Computed values

M-fergusonite lutetium niobate by a fit to the RPA's screening (on r²SCAN's bands) => inverse screening radius 1.49 Å⁻¹